Sr3Ga2O6 (I4/mmm) was studied in r²SCAN, where its specific heat at constant volume at 298 K equals 0.457 J/g·K.